DFT results

| Formula | Space group | Theory | Optical permittivity ε_opt | Refr. index | Birefringence | Reflectance in the transparent region below the gap | α_e [Å³ per formula unit] |
|---|---|---|---|---|---|---|---|
| AlBS4Zn | I-4, tetragonal | HSE06 | 4.97 | 2.23 | 0.004 | 0.145 | 17.8 |